DFT results

* bare W(110), reaction Hf(NMe2)4 → C8H23HfN4* + H* (by C-H scission; Hf(NMe2)4 = tetrakis(dimethylamido)hafnium) at a full inhibitor layer of phenol (bound by phenol → C6H5O* + ½ H2; 2.7 per nm²), 1.48 nm² cell, gas at 10 Pa: transition-state theory on r²SCAN+rVV10 (remark: not checked against measurements; with estimated vibrations) Arrhenius activation energy of the reaction from the adsorbed state (250 °C) 0.75 eV, log10 of the prefactor of the reaction from the adsorbed state in s⁻¹ (250 °C) 8.5, log10 of the rate constant of the reaction from the adsorbed state in s⁻¹ (250 °C) 1.3, log10 of the reaction probability per collision (250 °C) -9.0
* bare Mo(110) surface, reaction Mo(CO)6 → Mo(CO)5* + CO* at a full inhibitor layer of (dimethylamino)trimethylsilane (bound by SiMe3(NMe2) → SiC5H14N* + ½ H2; 2.0 per nm²), cell footprint 1.54 nm², gas pressure set to 10 Pa: transition-state theory on rev-vdW-DF2//r²SCAN+rVV10 (remark: not checked against measurements; from a constrained structure, not a true saddle; its electronic state is in doubt; the inhibitors move aside, over an unknown barrier; the rate leaves out the wait in a deeper state, so may be far too fast; the top may be a constrained point on the way into the layer; with estimated vibrations) Arrhenius activation energy of the reaction from the adsorbed state (250 °C) 0.67 eV, log10 of the rate constant of the reaction from the adsorbed state in s⁻¹ (250 °C) 2.9
* bare Ru(0001) surface, reaction Ru(EtCp)2 → C14H17Ru* + H* (by C-H scission; Ru(EtCp)2 = bis(ethylcyclopentadienyl)ruthenium) at a full inhibitor layer of butylsilane (bound by SiH3(nBu) → SiC4H10* + H2; 6.3 per nm²), less one molecule per cell,, cell footprint 1.57 nm², gas pressure set to 10 Pa: transition-state theory on optB88-vdW//r²SCAN+rVV10 (remark: not checked against measurements; from a constrained structure, not a true saddle; the reference layer relaxed to a lower form; with estimated vibrations) Arrhenius activation energy of the reaction from the adsorbed state (250 °C) 4.59 eV, log10 of the rate constant of the reaction from the adsorbed state in s⁻¹ (250 °C) -31.4, log10 of the reaction probability per collision (250 °C) -42.4
* non-crystalline Al2O3 with 7.2 surface OH groups per square nanometer, reaction [C6H5N]H* + MoO2(acac)2 → [C6H5N]MoO2(acac)* + Hacac (MoO2(acac)2 = bis(acetylacetonato)dioxomolybdenum) at a full inhibitor layer of aniline (bound by aniline + OH* → C6H6N* + H2O; 4.5 per nm²), cell footprint 1.11 nm², gas pressure set to 10 Pa: transition-state theory on HSE06-D3(BJ)//r²SCAN+rVV10 (remark: not checked against measurements; crowded by its periodic images; from a constrained structure, not a true saddle; one patch of a glass that a learned potential made; the slab has a lower form; with estimated vibrations) Arrhenius activation energy of the reaction from the adsorbed state (250 °C) 4.73 eV, log10 of the rate constant of the reaction from the adsorbed state in s⁻¹ (250 °C) -35.4